the reaction CCHCCHO* → CCHCCO* + H* on Ru(10-15) by harmonic transition-state theory on r²SCAN+rVV10//rev-vdW-DF2 (remark: the same calculation in rev-vdW-DF2 missed its lab check on barriers) => log10 of the forward rate constant in s⁻¹ (200 °C) 3.4, log10 of the forward rate constant in s⁻¹ (300 °C) 5.0, log10 of the forward rate constant in s⁻¹ (400 °C) 6.2, log10 of the backward rate constant in s⁻¹ (300 °C, per site at unit coverages) 4.3
MoOF$_3$(ads) → MoOF$_2$(ads) + F(ads) on the Mo(110) surface by harmonic transition-state theory on rev-vdW-DF2 (remark: this method missed its lab check on barriers) => log10 of the forward rate constant in s⁻¹ (200 °C) 8.0, log10 of the forward rate constant in s⁻¹ (300 °C) 8.8, log10 of the forward rate constant in s⁻¹ (400 °C) 9.4, log10 of the backward rate constant in s⁻¹ (300 °C, per site at unit coverages) 6.7